Simulation summary

compound & space group & case & functional & result & measured \\
\hline
triclinic AgCd3(H2PO3)8·4H2O & No. 1 & - & r2SCAN+rVV10 & mass density 3.00 g/cm3; energy relative to competing phases 56 meV atom⁻¹; cohesive energy per atom 4.09 eV/atom & - \\
BaCu2GeS4 & I-42m & - & r2SCAN & mass density 4.50 g/cm3; cohesive energy per atom 4.10 eV/atom & BaCu2GeS4 (trigonal): density 4.473 g/cm³ (calculated from X-ray cell) \\
orthorhombic CeNiGa2 & No. 65 & - & r2SCAN & mass density 7.41 g/cm3; energy relative to competing phases -15 meV atom⁻¹; cohesive energy per atom 4.22 eV/atom; DOS(EF) 0.79 per eV per atom & - \\
monoclinic ZnSnAsP & No. 9 & - & r2SCAN & mass density 5.04 g/cm3; energy relative to competing phases 2 meV atom⁻¹; cohesive energy per atom 3.01 eV/atom & - \\
monoclinic AgSn2Se3 & No. 12 & - & r2SCAN+rVV10 & mass density 6.71 g/cm3; energy relative to competing phases 30 meV atom⁻¹; cohesive energy per atom 3.40 eV/atom; DOS(EF) 0.42 per eV per atom & - \\
orthorhombic HfSnO4 & No. 65 & - & r2SCAN+rVV10 & mass density 8.15 g/cm3; energy relative to competing phases 34 meV atom⁻¹; cohesive energy per atom 6.46 eV/atom & - \\
rhombohedral Cs4CaBr6 & No. 167 & - & r2SCAN+rVV10 & mass density 3.86 g/cm3; energy relative to competing phases 2 meV atom⁻¹; cohesive energy per atom 3.44 eV/atom & - \\
orthorhombic LaPtGa & No. 62 & - & r2SCAN & mass density 10.35 g/cm3; energy relative to competing phases -20 meV atom⁻¹; cohesive energy per atom 5.27 eV/atom; DOS(EF) 0.50 per eV per atom & - \\
rucklidgeite (PbBi2Te4) & - & spin polarisation off & r2SCAN+rVV10 & mass density 7.78 g/cm3; cohesive energy per atom 2.94 eV/atom & PbBi2Te4 (trigonal, R-3m): density 7.93 g/cm³ (X-ray density) \\
monoclinic Bi2Ge2O7 & No. 12 & - & r2SCAN & mass density 6.91 g/cm3; energy relative to competing phases 48 meV atom⁻¹; cohesive energy per atom 4.51 eV/atom & - \\
NiIr7N16 & P1 & - & HSEsol & mass density 12.88 g/cm3; energy relative to competing phases 255 meV atom⁻¹ & - \\
In2SbS & P4/mmm & - & r2SCAN+rVV10 & mass density 6.40 g/cm3; energy relative to competing phases 108 meV atom⁻¹; cohesive energy per atom 3.14 eV/atom; DOS(EF) 0.30 per eV per atom & - \\
orthorhombic LiCo3Ga4 & No. 47 & - & r2SCAN & mass density 7.92 g/cm3; energy relative to competing phases 57 meV atom⁻¹; cohesive energy per atom 3.57 eV/atom; DOS(EF) 0.34 per eV per atom & - \\
orthorhombic ScZrP & No. 62 & - & r2SCAN & mass density 5.07 g/cm3; energy relative to competing phases 57 meV atom⁻¹; cohesive energy per atom 5.52 eV/atom; DOS(EF) 0.63 per eV per atom & - \\
monoclinic AgNpO4 & No. 14 & - & r2SCAN & mass density 7.57 g/cm3; energy relative to competing phases 29 meV atom⁻¹; cohesive energy per atom 5.11 eV/atom & - \\
Sc4TiN4 & I4/m & - & r2SCAN+rVV10 & mass density 4.28 g/cm3; energy relative to competing phases 69 meV atom⁻¹; cohesive energy per atom 6.50 eV/atom; DOS(EF) 0.34 per eV per atom & - \\